r2SCAN + dilute-defect thermodynamics gives a Hf self-interstitial in dihafnium silicide (No. 140) (in an open site, not as a dumbbell, lowest such form found) (remark: not checked against measurements) an effective (Arrhenius) formation energy at 300 °C (stoichiometric crystal) of 7.60 eV, an effective (Arrhenius) formation energy at 300 °C (0.2 at.% excess Hf) of 6.29 eV and an effective (Arrhenius) formation energy at 300 °C (0.2 at.% excess Si) of 8.50 eV. r2SCAN-D4//ωB97X-D3(BJ) gives the gas-phase dissociative ionization e⁻ + RhCp(C2Me2)(CO) → Rh(C2Me2)(CO) + Cp⁺ + 2 e⁻ (C2Me2: 2-butyne) (remark: not checked against measurements) a thermochemical threshold energy at 0 K of 11.51 eV. optB88-vdW//rev-vdW-DF2 gives the reaction CH3CH(C)NCHCNCCH2* → CH3CH(C)NCHCNCCH* + H* on Ni(111) (remark: not checked against measurements) a reaction energy (each species adsorbed separately) of -0.12 eV. r2SCAN-D4//ωB97X-D3(BJ) gives the gas-phase dissociative electron attachment e⁻ + B(O)H → BH⁻ + O (remark: not checked against measurements) a thermochemical threshold energy at 0 K of 9.32 eV. r2SCAN on r2SCAN+rVV10 geometries gives a surface O atom (bonded to H and Zn, and to Zn of the adsorbate; 0.6 Å above the adsorbate-free surface's top heavy atom) beside the adsorbed product of the step O-H* + ZnEt2 → O-ZnEt* + C2H6 on hydroxylated wz-ZnO(0001) (5.6 μ-OH nm⁻²) (coverage 0.92 per nm²) (remark: the slab has an unscreened polarization field; the product may have lower forms) a Bader charge of O (ground state) of -1.27 e and a Bader charge of O (with the core hole, counting its charge) of -0.80 e. ωB97M-V without VV10//ωB97X-D3(BJ) predicts that gaseous SiH(OH)3 (name: trihydroxysilane) (remark: not checked against measurements) has a mean static electronic polarizability of 5.58 Å³. r2SCAN-D4//PBE0-D3(BJ) gives the gas-phase reaction Ti(tBu)Cl3 → TiHCl3 + Me2C=CH2 (remark: not checked against measurements; the saddle lies below the separated products) an activation enthalpy at 298 K (one step) of 134.9 kJ/mol. HISS predicts that a Ga dangling bond (backed by three N) with added F near the interface of SiO2 on the polar faces of Al0.25Ga0.75N (0.6 Å into the Al0.25Ga0.75N from interface 1, the metal face, (0001), of Al0.25Ga0.75N against SiO2) (remark: one site in one model; shallow levels aren't counted; a lower structure may be missing; the passivant also bonds to other atoms) has a stable charge across the gap of Al0.25Ga0.75N of 0.00 e. transition-state theory on r2SCAN-D4//PBE0-D3(BJ) gives the gas-phase reaction PH2(hmds) → PH + SiMe3(NHSiMe3) (hmds: bis(trimethylsilyl)amido) (remark: not checked against measurements; the products need a change of spin) a log10 of the high-pressure rate constant in s⁻¹ (200 °C) of -10.3, a log10 of the high-pressure rate constant in s⁻¹ (300 °C) of -6.1 and a log10 of the high-pressure rate constant in s⁻¹ (400 °C) of -3.2. RPBE ΔSCF on r2SCAN+rVV10 geometries predicts that an F atom (bonded to C; F-C 1.38 Å; one of 2 alike) of intact adsorbed hexafluorobutadiene on bare Ru(0001) (coverage 0.99 per nm²) (remark: not checked against measurements) has a core-level F 1s binding-energy shift (relative to F bonded to C in gaseous C4F6, 1.35 Å from its heavy neighbour, after adding the adsorbate-free surface's work function) of -3.62 eV. scalar-relativistic Hartree-Fock predicts that the beryllium–iron neutral-atom pair in isolation (lowest electronic state found, spin-unrestricted) (remark: unlike r2SCAN's) has a net number of unpaired spins (0.5 Å apart) of 2, a net number of unpaired spins (0.6 Å apart) of 2, a net number of unpaired spins (0.7 Å apart) of 2, a net number of unpaired spins (1.1 Å apart) of 4 and a net number of unpaired spins (2 Å apart) of 6. RPBE//r2SCAN+rVV10 gives the reaction F* + H* → HF(g) (recombinative desorption) at the two atoms of one dimer (Ge-F and Ge-H) on otherwise H-covered Si(001) with a (2×1) reconstruction (2.36 nm² cell) (remark: r2SCAN+rVV10 missed its lab check on barriers) an activation barrier of 1.68 eV, a reverse barrier (from the adsorbed products) of 0.43 eV and an overall barrier (largest rise from any state to a later one, desorption included) of 1.68 eV. r2SCAN-D4/SMD//B3LYP-D4 predicts that Ge–Si bond cleavage in Ge(SiH3)(OH)2-SiH3 (a cluster model of SiGe) by F⁻ in aqueous solution (2 further explicit waters, etchant at 1 mol/L, associative path) (remark: this method missed its lab check; the change with temperature is unreliable; ωB97M-V's barriers for Ge and SiGe are far above those from measured etch rates) has a log10 of the Eyring rate per bond in s⁻¹ (80 °C, 1 mol/L of etchant) of -3.8. HISS gives an O vacancy near an interface of the HfO2/SiO2/Si(001) stack (1.1 Å into the amorphous HfO2 from interface 2, the first interface of SiO2 with HfO2, total charge 0, reaction: the O vacancy + H2 → 2 H on its cations) (remark: one path at one site in one model; the start was held apart, and is no minimum; the H2 is bound to the site; not checked against measurements) a reaction energy (final less initial state) of -2.62 eV. PBE0-D3(BJ)//ωB97X-D3(BJ) gives the gas-phase DEA channel BCl(AsH3) + e⁻ → B(AsH3)⁻ (as loosely bound fragments) + Cl (remark: not checked against measurements; the neutral has a lower form) a thermochemical threshold energy at 0 K of 3.93 eV. r2SCAN+rVV10 predicts that an N atom (bonded to O of the surface) of reacted NF3 (split into NO (with O from the slab, with no bond to the surface) and 3 × F (on Zr)) on bare monoclinic ZrO2(-111) (coverage 0.75 per nm²) (remark: other products may be lower) has a bond length N-O (to the surface) of 1.09 Å and a height above the adsorbate-free surface's top heavy atom of 1.7 Å. HSE06 predicts that substitutional Si next to substitutional B in carbon (No. 227) (in its lowest form at each charge) has a lowest principal value of the elastic dipole (positive if it expands the crystal) (charge 0) of 22.7 eV, a middle principal value of the elastic dipole (positive if it expands the crystal) (charge 0) of 33.8 eV and a highest principal value of the elastic dipole (positive if it expands the crystal) (charge 0) of 33.8 eV. HSE06 predicts that interstitial Co in 4H-SiC (P63mc) (in its lowest form at each charge) (remark: not checked against measurements) has a lowest principal value of the elastic dipole (positive if it expands the crystal) (charge -1, Fermi level at the valence band top) of 9.6 eV, a middle principal value of the elastic dipole (positive if it expands the crystal) (charge -1, Fermi level at the valence band top) of 9.6 eV and a highest principal value of the elastic dipole (positive if it expands the crystal) (charge -1, Fermi level at the valence band top) of 14.2 eV. TASK on r2SCAN geometries gives antimony-doped 4H-SiC (P6_3mc) containing 1.3×10²¹ cm⁻³ of substitutional Sb_C (2.78% of that sublattice) (periodic array of neutral dopants, site beside 4 Si (hexagonal), at the undoped r2SCAN lattice, site symmetry 3m, no spin-orbit coupling) (remark: not checked against measurements; another form is close in energy, and other methods may prefer it) a spectral weight kept by the unfolded band (at the Fermi surface) of 68 %, a share of the band on Sb (at the Fermi surface) of 5.4 % and a share of the band on the replaced atom before doping (at the Fermi surface) of 0.7 %. r2SCAN-D4//PBE0-D3(BJ) gives the gas-phase reaction LaMe3 + NH3 → LaMe2(NH2) + CH4 (remark: not checked against measurements) a reaction enthalpy at 298 K of -119.2 kJ/mol. r2SCAN+rVV10 gives wurtzite AlN with La on 25% of the cation sites, with the dopants filling adjacent basal planes in turn (stress-free, Al36La12N48 cell) (remark: the cell is held, and may deform if free) a static permittivity perpendicular to c (at fixed strain) of 14.38 and a static permittivity along c (at fixed strain) of 13.82. PBE0-D3(BJ)//ωB97X-D3(BJ) predicts that the gas-phase ion-pair formation e⁻ + CF2CFCF2 → CF2=C=CF2⁺ + F⁻ + e⁻ (parent molecule: pentafluoroallyl radical) (remark: not checked against measurements) has a thermochemical threshold energy at 0 K of 9.54 eV. HSE06 (relaxed in HSE06) gives F on O's site in amorphous In-Ga-Zn oxide (In:Ga:Zn = 3:1:2) (at an O site originally bonded to In at 2.03 Å, In at 2.05 Å, In at 2.08 Å) (remark: a learned potential made the glass; not checked against measurements; one site in one model) a reaction energy of filling the O vacancy (negative if favourable) (from ½F2, charge 0 when empty and +1 when filled, Fermi level at the conduction band minimum) of -4.19 eV and a reaction energy of filling the O vacancy (negative if favourable) (from ½F2, charge +2 when empty and +1 when filled, Fermi level at the conduction band minimum) of -5.25 eV. r2SCAN+rVV10 gives the etch step H(g) → H (on the site's neighbour Si), with none of the surface's bonds parted (the first reaction of H• near the Si-Si back bond of (*O)(*Si)(*SiH)SiH; O inserted in one of its back bonds) on Si(100)(2×1) with two H atoms per dimer (one on each Si) (1.18 nm² cell) a change in the cell's outward dipole (with the products adsorbed, from the surface before the step) of -0.04 e Å. r2SCAN+rVV10 predicts that CO2 adsorbed at the a-Si3N4 surface with 4.3 nm⁻² NH2 and 4.3 nm⁻² NH (coverage 0.86 per nm², reacted: CH2NO2 (with NH2 from the surface, on Si)) (remark: not checked against measurements; one small patch, and a learned potential made the glass; the surface is metastable, as it has a lower form; other products may be lower) has a reactive adsorption energy from the gas (negative if exothermic) of -0.78 eV. r2SCAN-D4//ωB97X-D3(BJ) gives the gas-phase dissociative electron attachment e⁻ + CFClBrI → CFClBr⁻ + I (remark: not checked against measurements) a thermochemical threshold energy at 0 K of -0.42 eV. rev-vdW-DF2 gives Al(Me-amd)(CH3) adsorbed on Al/Ir-terminated IrAl(110) (Me-amd: N,N'-dimethylacetamidinate) (remark: this method missed its lab check) a formation energy (against Al(s), CH4(g), NH3(g) and H2(g)) of 1.78 eV. r2SCAN + dilute-defect thermodynamics gives a Si vacancy defect in osmium monosilicide (No. 221) (remark: not checked against measurements; may not be converged with the cell's size) an effective formation energy at low temperature (stoichiometric crystal) of 0.80 eV. RPBE predicts that pseudomorphic cobalt on iridium (110) (remark: the same calculation in r2SCAN+rVV10 missed its lab check on wetting; two layers have merged into one denser, buckled layer) has an energy per atom to add monolayer 3 from the unstrained bulk metal of -0.06 eV. RPBE//r2SCAN+rVV10 gives the reaction HCl(g) → Cl(surface) + 1/2 H2(g) on clean Cu(111) surface after uptake of 6.1 Cl atoms/nm² (0.66 nm² cell) (remark: r2SCAN+rVV10 missed its lab check) a mean reaction energy (from zero up to this coverage) of -0.58 eV. RPBE predicts that the C interstitial at the Σ3 [1-10](111) symmetrical tilt boundary of bcc Mo (one C atom per 0.17 nm² of boundary, pulled along its normal at 0 K with the lateral lattice held, 30-site bicrystal 4.5 Å across at its narrowest with boundaries 14 Å apart, strain counted from the clean bicrystal's length, tension positive) has a normal stress (at 0% strain) of -5.0 GPa, a normal stress (at 3% strain) of 6.0 GPa, a normal stress (at 6% strain) of 14.6 GPa, a normal stress (at 9% strain) of 21.3 GPa, a normal stress (at 12% strain) of 26.3 GPa and a normal stress (at 15% strain) of 29.9 GPa. PBEsol ΔSCF on r2SCAN+rVV10 geometries predicts that an O atom (in ClMoO2; bonded to Mo, and to Hf of the surface; O-Mo 1.72 Å, O-surface Hf 2.29 Å) of the adsorbed product of the step MoO2Cl2 → MoO2Cl* + Cl* on bare monoclinic HfO2(-111) (coverage 0.76 per nm²) (remark: not checked against measurements; the product may have lower forms) has a core-level O 1s binding-energy shift (relative to O bonded to Mo in gaseous MoO2Cl2) of -1.46 eV.